Calculated properties

## CoF4 (P21/c)
PBE+U results
formation energy per atom: -1.82 eV per atom